Task: estimate the r2SCAN+rVV10 result for ordered Hg0.5Cd0.5Te0.25Se0.75 in #5 (temperature: 300).
Answer: κ_L along the highest-κ direction at 300 K (r2SCAN, BTE) 0.43 W/mK, isotropic average of the lattice thermal conductivity tensor at 300 K without isotopic disorder (phonon Boltzmann equation, r2SCAN meta-GGA) 0.42 W/mK, 4-phonon to total scattering rate ratio for heat-carrying modes (phonon BTE, r2SCAN, 300 K) 39.8 %, mean free path above which phonons carry half of the heat at 300 K (Boltzmann transport, r²SCAN) 4.4 nm, BTE-calculated LTC along the a axis at 300 K using r2SCAN 0.42 W/mK and b-axis lattice thermal conductivity at 300 K from the Boltzmann transport equation with r2SCAN 0.40 W/mK

Q: What does DFT (r2SCAN) give for CsMgSb in P4/nmm (temperature: 300)?
A: The κ_L along the highest-κ direction at 300 K (r2SCAN, BTE) is 2.83 W/mK, the isotropic average of the lattice thermal conductivity tensor at 300 K without isotopic disorder (phonon Boltzmann equation, r2SCAN meta-GGA) is 2.17 W/mK, the 4-phonon to total scattering rate ratio for heat-carrying modes (phonon BTE, r2SCAN, 300 K) is 11.0 %, the mean free path above which phonons carry half of the heat at 300 K (Boltzmann transport, r²SCAN) is 24.5 nm, the BTE-calculated LTC along the a axis at 300 K using r2SCAN is 2.83 W/mK and the b-axis lattice thermal conductivity at 300 K from the Boltzmann transport equation with r2SCAN is 2.83 W/mK.